{"compound": "In4NPAs2", "space_group": "P-42m", "system": "at 1 GPa", "method": "r2SCAN meta-GGA", "remark": "doubtful", "DOS within ~0.2 eV of EF [states/eV per atom]": 0.036}